{"compound": "vacuum-separated HfO₂ (-111) slab containing 2 cation layers and constructed from the monoclinic structure (space group P21/c)", "system": "O → 2 F substitution, 4 per 44 Å² on each side", "method": "r2SCAN+rVV10", "remark": "not checked against measurements; it may have no barrier to the lower form; only metastable", "(d_1,2 − d_bulk)/d_bulk for cation planes numbered from the surface (mean over both sides of the slab) [%]": 8.5}
{"compound": "a free-standing (-111) film of 5 cation layers cut from monoclinic (P21/c) Hf0.5Zr0.5O2", "system": "Hf and Zr in alternate planes, with 1 × (O added as a peroxide) on each face per 44 Å² cell", "method": "r2SCAN+rVV10", "remark": "not checked against measurements", "expansion (+) or contraction (−) of the 1–2 cation layer spacing relative to bulk (numbering starts at the face with the higher vacuum level) [%]": 0.8, "expansion (+) or contraction (−) of the 2–3 cation layer spacing relative to bulk (numbering starts at the face with the higher vacuum level) [%]": 0.1, "expansion (+) or contraction (−) of the 3–4 cation layer spacing relative to bulk (numbering starts at the face with the higher vacuum level) [%]": 0.1, "expansion (+) or contraction (−) of the 4–5 cation layer spacing relative to bulk (numbering starts at the face with the higher vacuum level) [%]": 0.7}
{"compound": "free-standing cubic (P-43m) ZrO₂(111) slab with 5 cation layers", "system": "1 HF adsorbed on each surface per 45 Å² cell", "method": "r2SCAN+rVV10", "remark": "not checked against measurements; the film left that phase as it relaxed, and what it became depends on the search", "(d_1,2 − d_bulk)/d_bulk for cation planes numbered from the surface (mean over both sides of the slab) [%]": 0.2, "(d_2,3 − d_bulk)/d_bulk for cation planes numbered from the surface (mean over both sides of the slab) [%]": 0.9}